DFT-r2SCAN run on LaNi2Sn2(103) (No. 139), outermost layer Ni, subsurface Sn finished: outward relaxation of surface Ni atoms relative to the slab center = -0.74 angstrom
DFT-r2SCAN run on YCuSe2(201) (No. 12), outermost layer CuSe, subsurface Y finished: outward relaxation of surface Cu atoms relative to the slab center = -0.40 angstrom, outward relaxation of surface Se atoms relative to the slab center = 0.06 angstrom
r2SCAN+rVV10 run on Ag2CdSiTe2Se2(001) (No. 5), outermost layer a half layer of Cd, subsurface Te finished: outward relaxation of surface Cd atoms relative to the slab center = -1.68 angstrom
DFT-r2SCAN run on ZrSi2O6 (C2/c), (11-1) surface, ending in O over Si finished: outward relaxation of surface O atoms relative to the slab center = -0.19 angstrom
DFT-r2SCAN run on BaPO3F(110) (No. 14), outermost layer F, subsurface O and O finished: outward relaxation of surface F atoms relative to the slab center = 0.11 angstrom
DFT-r2SCAN run on Ni2In-type Cu2In(21-31), outermost layer a half layer of Cu, subsurface In finished: outward relaxation of surface Cu atoms relative to the slab center = -0.34 angstrom
DFT-r2SCAN run on La2MgGeO6(11-20) (No. 148), outermost layer O, subsurface O and O finished: outward relaxation of surface O atoms relative to the slab center = -0.27 angstrom
DFT-r2SCAN run on X1-Y2SiO5(010), outermost layer O, subsurface Y2O2 finished: outward relaxation of surface O atoms relative to the slab center = -0.13 angstrom
DFT-r2SCAN run on ReAl6 (Cmcm), (111) surface, ending in Al over Al and 2 Al finished: outward relaxation of surface Al atoms relative to the slab center = -0.15 angstrom
DFT-r2SCAN run on L12 Pt3In(110) (No. 221), outermost layer a half layer of Pt, subsurface PtIn finished: outward relaxation of surface Pt atoms relative to the slab center = -0.33 angstrom
r2SCAN+U+rVV10 run on CsNiCl3(11-20) (No. 194), outermost layer a half layer of CsNiCl, subsurface Cl finished: outward relaxation of surface Cs atoms relative to the slab center = -0.20 angstrom, outward relaxation of surface Cl atoms relative to the slab center = 0.52 angstrom, outward relaxation of surface Ni atoms relative to the slab center = -0.48 angstrom
r2SCAN+rVV10 run on SrCaSe2 (R-3m), (10-17) surface, ending in half a plane of Ca over Se finished: outward relaxation of surface Ca atoms relative to the slab center = -0.23 angstrom
DFT-r2SCAN run on Sc6PS5(010) (No. 12), outermost layer Sc2S2, subsurface Sc2PS finished: outward relaxation of surface Sc atoms relative to the slab center = -0.19 angstrom, outward relaxation of surface S atoms relative to the slab center = 0.07 angstrom
r2SCAN+rVV10 run on BiAuCl6(101) (No. 2), outermost layer Cl (out of 4 Cl), subsurface Cl, Cl, 3 Cl (out of 4 Cl) and Cl finished: outward relaxation of surface Cl atoms relative to the slab center = 0.21 angstrom
DFT-r2SCAN run on ScNi2 (Fd-3m), (100) surface, ending in half a plane of Ni over Sc finished: outward relaxation of surface Ni atoms relative to the slab center = -0.21 angstrom
DFT-r2SCAN run on LaRhAl6(001) (No. 123), outermost layer a half layer of La, subsurface Al finished: outward relaxation of surface La atoms relative to the slab center = -0.39 angstrom
DFT-r2SCAN run on CaCN2(010) (No. 62), outermost layer CaCN2, subsurface CaCN2 finished: outward relaxation of surface Ca atoms relative to the slab center = -0.20 angstrom, outward relaxation of surface C atoms relative to the slab center = -0.06 angstrom, outward relaxation of surface N atoms relative to the slab center = -0.07 angstrom
DFT-r2SCAN run on Y3Mg3Ir2Pd(10-10) (No. 189), outermost layer a half layer of YMgPd, subsurface Mg finished: outward relaxation of surface Mg atoms relative to the slab center = -0.10 angstrom, outward relaxation of surface Y atoms relative to the slab center = -0.36 angstrom, outward relaxation of surface Pd atoms relative to the slab center = -0.20 angstrom
DFT-r2SCAN run on LaAu2Si2(001) (No. 139), outermost layer a half layer of Au, subsurface Si finished: outward relaxation of surface Au atoms relative to the slab center = -0.47 angstrom
DFT-r2SCAN run on NdBi2O4Cl (P4/mmm), (102) surface, ending in O over O and Bi finished: outward relaxation of surface O atoms relative to the slab center = -0.25 angstrom
DFT-r2SCAN run on SrCaGa2N2 (P4mm), (100) surface, ending in half a plane of CaGaN over SrGaN finished: outward relaxation of surface Ca atoms relative to the slab center = -0.30 angstrom, outward relaxation of surface Ga atoms relative to the slab center = 0.27 angstrom, outward relaxation of surface N atoms relative to the slab center = -0.09 angstrom
DFT-r2SCAN run on jeppeite (K2Ti6O13), (010) surface plane, outermost layer K2Ti6O13, subsurface K2Ti6O13 finished: outward relaxation of surface K atoms relative to the slab center = 0.01 angstrom, outward relaxation of surface Ti atoms relative to the slab center = -0.09 angstrom
DFT-r2SCAN run on YPd2Si2 (I4/mmm), (101) surface, ending in half a plane of Y over Pd finished: outward relaxation of surface Y atoms relative to the slab center = -0.36 angstrom
DFT-r2SCAN run on ScNiC2 (P4/nmm), (100) surface, ending in ScNiC2 over ScNiC2 finished: outward relaxation of surface Sc atoms relative to the slab center = -0.19 angstrom, outward relaxation of surface Ni atoms relative to the slab center = -0.05 angstrom, outward relaxation of surface C atoms relative to the slab center = -0.01 angstrom